Calculated properties

| formula | space group | theory | remark | result |
|---|---|---|---|---|
| Cl<sub>6</sub>Cs<sub>2</sub>LuRb | No. 225 | r²SCAN+rVV10 shifted to the HSE06 gap | - | refractive index in the long-wavelength limit 1.63; ε<sub>inf</sub> 2.65; real part of the complex refractive index at 589 nm 1.65; Abbe coefficient 45; lowest photon energy with direct absorption coefficient α<sub>dir</sub> ≥ 1 μm⁻¹ 6.60 eV; theoretical absorption onset relative to the band gap 0.14 eV |
| ThCr2Si2-type Co<sub>2</sub>PuSi<sub>2</sub> | - | r2SCAN | - | average volume per atom 14.7 Å³ per atom |
| BaIrNi<sub>2</sub> | No. 160 | r2SCAN | - | magnetization M 0.18 Bohr magnetons per atom |
| Ag<sub>2</sub>Ge<sub>2</sub>Sr | No. 139 | r2SCAN | - | Ag 4d orbital occupancy per atom 9.8; barycentre of the filled part of the Ag 4d band referenced to the Fermi energy -5.04 eV; Ge 4s orbital occupancy per atom 1.6; barycentre of the filled part of the Ge 4s band referenced to the Fermi energy -8.59 eV; Ge 4p orbital occupancy per atom 3.4; barycentre of the filled part of the Ge 4p band referenced to the Fermi energy -2.65 eV |
| Ti2MnCu | P4/mmm | r2SCAN | - | titanium 3d density of states at the Fermi energy per eV per titanium atom 1.13; manganese 3d density of states at the Fermi energy per eV per manganese atom 1.28; copper 3d density of states at the Fermi energy per eV per copper atom 0.21 |
| In<sub>2</sub>S<sub>2</sub>Se<sub>2</sub>Sr | No. 66 | r²SCAN+rVV10 | - | ∂E<sub>g</sub>/∂p 33.5 meV/GPa; theoretical change in band gap per unit volumetric strain -1.18 eV; theoretical direct-gap volume deformation potential a<sub>V</sub> -1.48 eV; inverse volume compressibility 35.2 GPa |
| Sn<sub>4</sub>SrTe<sub>5</sub> | No. 71 | r²SCAN+rVV10 | - | VB1–VB2 splitting 0.64 eV |
| RaPr2PdO5 | P4/mbm | r2SCAN | 4f levels left out | ΔE<sub>hull</sub> 0.0 meV/atom; crystal density 8.20 g/cm^3; E<sub>form</sub> (SOC) -2.788 eV/atom |
| BaCu<sub>5</sub>In<sub>2</sub> | No. 71 | r2SCAN | - | unsigned quadrupole coupling constant (QCC) of In 267 MHz; highest In NQR frequency 44.4 MHz |
| IrO<sub>8</sub>S<sub>2</sub> | No. 12 | r²SCAN+rVV10 shifted to the HSE06 gap | - | refractive index in the long-wavelength limit 1.98; ε<sub>inf</sub> 3.93; real part of the complex refractive index at 589 nm 2.27; Δn(λ → ∞) 0.501; birefringence at 589 nm 1.019; lowest photon energy with direct absorption coefficient α<sub>dir</sub> ≥ 1 μm⁻¹ 2.17 eV |
| C<sub>8</sub>H<sub>13</sub>NO<sub>7</sub> | No. 2 | r²SCAN+rVV10 | - | ΔE<sub>hull</sub> 161 meV/atom; cohesive energy 4.64 eV/atom; crystal density 1.64 g/cm^3 |
| In<sub>2</sub>La<sub>8</sub>Sc | No. 71 | r2SCAN | - | heat of formation -0.20 eV/atom |
| CsRuInH6 | P312 | r2SCAN | - | ΔE<sub>hull</sub> 12 meV/atom; cohesive energy 2.79 eV/atom; crystal density 4.50 g/cm^3 |
| TiCu8Zn2 | C2/m | r2SCAN | - | width of the photon-energy range with hyperbolic dispersion 0.00 eV; mean imaginary part of the interband dielectric function from 800 to 2500 nm 50 |
| AsGeN<sub>2</sub>Ti<sub>4</sub> | No. 187 | r2SCAN | - | As 4s orbital occupancy per atom 1.6; barycentre of the filled part of the As 4s band referenced to the Fermi energy -11.78 eV; As 4p orbital occupancy per atom 3.6; barycentre of the filled part of the As 4p band referenced to the Fermi energy -3.82 eV; N 2p orbital occupancy per atom 4.1; barycentre of the filled part of the N 2p band referenced to the Fermi energy -5.60 eV |
| As<sub>2</sub>CaSn<sub>2</sub> | No. 166 | r²SCAN+rVV10 | - | principal component of the electric field gradient at the arsenic site -5.20 ×10²¹ V/m²; η<sub>Q</sub>(As) 0.00; unsigned quadrupole coupling constant (QCC) of As 39.1 MHz; highest As NQR frequency 19.5 MHz |